Relaxed structures from a DFT study of CH2C adsorbed on Al-terminated Ni2Al3(10-11)

They can include metastable forms and reference structures, such as a clean host or a free molecule. Learned potentials proposed many of the starting structures, and made any amorphous part.

A slab (Al60C2H2Ni30), relaxed in rev-vdW-DF2 with the first 50 atoms held:
94
Lattice="11.7163 0 0 -5.5533 10.3166 0 0 0 25" pbc="T T F"
Al 5.361 1.13 6
Al 1.908 3.193 6
Al -1.546 5.256 6
Al 6.716 7.32 6
Al 3.262 9.383 6
Al 2.685 0.572 6.107
Al 8.154 1.882 6.054
Al -0.769 2.635 6.107
Al 4.7 3.946 6.054
Al 7.493 4.698 6.107
Al 1.246 6.009 6.054
Al 4.039 6.762 6.107
Al -2.208 8.072 6.054
Al 0.585 8.825 6.107
Al 6.055 10.136 6.054
Ni 9.837 0.777 7.418
Ni 6.383 2.841 7.418
Ni 2.929 4.904 7.418
Ni -0.524 6.967 7.418
Ni -3.978 9.031 7.418
Ni 7.162 0.221 7.528
Ni 3.708 2.284 7.528
Ni 0.254 4.348 7.528
Ni -3.2 6.411 7.528
Ni 5.063 8.474 7.528
Al 2.598 0.427 8.839
Al -0.856 2.49 8.839
Al 7.407 4.553 8.839
Al 3.953 6.617 8.839
Al 0.499 8.68 8.839
Al 5.391 1.179 8.892
Al 8.184 1.932 8.946
Al 1.937 3.243 8.892
Al 4.73 3.995 8.946
Al -1.517 5.306 8.892
Al 1.276 6.059 8.946
Al 6.746 7.369 8.892
Al -2.178 8.122 8.946
Al 3.292 9.433 8.892
Al 6.085 10.185 8.946
Ni 7.074 0.074 10.257
Ni 3.62 2.138 10.257
Ni 0.166 4.201 10.257
Ni -3.287 6.264 10.257
Ni 4.975 8.328 10.257
Ni 0.945 1.582 10.366
Ni 9.207 3.645 10.366
Ni 5.753 5.708 10.366
Ni 2.299 7.771 10.366
Ni -1.155 9.835 10.366
Al 8.106 1.808 11.644
Al 1.204 5.931 11.644
Al -2.264 7.988 11.642
Al 6.008 10.046 11.642
Al 5.444 1.224 11.735
Al -0.848 2.506 11.706
Al 1.951 3.31 11.735
Al 4.64 3.844 11.704
Al 7.425 4.572 11.709
Al 3.96 6.642 11.709
Al 0.509 8.694 11.706
Al 2.64 0.497 11.773
Al -1.491 5.344 11.775
Al 6.768 7.407 11.766
Al 3.313 9.473 11.775
Ni 0.836 1.377 13.174
Ni 6.424 2.962 13.248
Ni 9.126 3.454 13.205
Ni 3.017 4.997 13.248
Ni 5.655 5.543 13.188
Ni 2.169 7.61 13.205
Ni -1.283 9.642 13.174
Ni 9.854 0.878 13.28
Ni -0.444 7.03 13.28
Ni -3.939 9.096 13.283
Al 5.168 1.229 14.368
Al 7.905 1.615 14.413
Al 2.087 3.07 14.368
Al 1.129 5.663 14.413
Al -2.345 7.786 14.424
Al 5.868 9.879 14.424
Al -0.652 2.704 14.456
Al 7.552 4.745 14.469
Al -1.528 5.221 14.481
Al 4.052 6.835 14.469
Al 6.702 7.296 14.477
Al 0.591 8.961 14.456
Al 3.221 9.383 14.481
Al 2.64 0.498 14.635
Al 4.687 3.924 14.736
C 3.598 2.1 15.377
C 4.142 3.012 16.46
H 4.956 2.61 17.081
H 3.403 3.539 17.081

A slab (Al60C2H2Ni30), relaxed in rev-vdW-DF2 with the first 50 atoms held:
94
Lattice="11.7163 0 0 -5.5533 10.3166 0 0 0 25" pbc="T T F"
Al 5.361 1.13 6
Al 1.908 3.193 6
Al -1.546 5.256 6
Al 6.716 7.32 6
Al 3.262 9.383 6
Al 2.685 0.572 6.107
Al 8.154 1.882 6.054
Al -0.769 2.635 6.107
Al 4.7 3.946 6.054
Al 7.493 4.698 6.107
Al 1.246 6.009 6.054
Al 4.039 6.762 6.107
Al -2.208 8.072 6.054
Al 0.585 8.825 6.107
Al 6.055 10.136 6.054
Ni 9.837 0.777 7.418
Ni 6.383 2.841 7.418
Ni 2.929 4.904 7.418
Ni -0.524 6.967 7.418
Ni -3.978 9.031 7.418
Ni 7.162 0.221 7.528
Ni 3.708 2.284 7.528
Ni 0.254 4.348 7.528
Ni -3.2 6.411 7.528
Ni 5.063 8.474 7.528
Al 2.598 0.427 8.839
Al -0.856 2.49 8.839
Al 7.407 4.553 8.839
Al 3.953 6.617 8.839
Al 0.499 8.68 8.839
Al 5.391 1.179 8.892
Al 8.184 1.932 8.946
Al 1.937 3.243 8.892
Al 4.73 3.995 8.946
Al -1.517 5.306 8.892
Al 1.276 6.059 8.946
Al 6.746 7.369 8.892
Al -2.178 8.122 8.946
Al 3.292 9.433 8.892
Al 6.085 10.185 8.946
Ni 7.074 0.074 10.257
Ni 3.62 2.138 10.257
Ni 0.166 4.201 10.257
Ni -3.287 6.264 10.257
Ni 4.975 8.328 10.257
Ni 0.945 1.582 10.366
Ni 9.207 3.645 10.366
Ni 5.753 5.708 10.366
Ni 2.299 7.771 10.366
Ni -1.155 9.835 10.366
Al 8.088 1.796 11.637
Al 4.648 3.863 11.626
Al 1.202 5.915 11.642
Al -2.252 7.974 11.631
Al 5.991 10.048 11.646
Al 2.597 0.421 11.673
Al -0.854 2.51 11.704
Al 7.418 4.569 11.699
Al 3.964 6.636 11.715
Al 0.517 8.696 11.701
Al 5.391 1.205 11.841
Al 1.955 3.27 11.828
Al -1.493 5.339 11.773
Al 6.77 7.407 11.765
Al 3.309 9.474 11.761
Ni 0.817 1.405 13.176
Ni 6.451 2.925 13.233
Ni 9.104 3.455 13.174
Ni 5.648 5.517 13.215
Ni 2.185 7.611 13.177
Ni -1.26 9.634 13.156
Ni 9.861 0.851 13.258
Ni 2.966 4.997 13.253
Ni -0.462 7.04 13.253
Ni -3.93 9.096 13.276
Al 2.742 0.632 14.342
Al 4.539 3.648 14.348
Al 7.973 1.637 14.433
Al 7.565 4.763 14.45
Al 1.133 5.786 14.444
Al -2.366 7.755 14.401
Al 5.894 9.892 14.423
Al -0.754 2.641 14.477
Al -1.487 5.188 14.483
Al 4.045 6.803 14.476
Al 6.679 7.305 14.477
Al 0.592 8.893 14.471
Al 3.232 9.369 14.462
Al 5.334 1.122 14.636
Al 1.859 3.198 14.66
C 3.653 2.118 15.364
C 2.757 2.639 16.44
H 3.101 3.491 17.044
H 2.199 1.915 17.051
